HSE06 gives MoV2HfO6 (No. 146) (remark: doubtful) a calculated VBM–CBM gap of 1.05 eV.

r2SCAN predicts that a neutral lanthanum vacancy (V_La) in InPd6La (No. 123) (32-atom cell, from the pure elements) has a formation enthalpy of 5.32 eV.

LAK predicts that a neutral hydrogen vacancy (V_H) in a sheet of LiH2N (48-atom cell, from the pure elements) (remark: doubtful: it includes the strain energy of another functional's geometry) has a formation enthalpy of 2.31 eV.

rVV10 predicts that an ultrathin sheet of Pt2ZrS2Se4 (No. 8) (1 layer) has a calculated minimum direct energy gap of 1.035 eV.